The point defect Sn_Sb in rhombohedral antimony telluride (R3̄m, rhombohedral) (in the growth that favours it most) was studied in r2SCAN+rVV10 with HSE06 band edges, where its defect formation enthalpy with the Fermi energy at midgap equals -0.23 eV. The point defect Sᵢ in MgHg₂S₃ (Cmc2₁, orthorhombic) (in the growth that favours it most) was studied in r2SCAN+rVV10 with HSE06 band edges (remark: further charges may be stable), where its defect formation enthalpy with the Fermi energy at midgap equals 1.08 eV.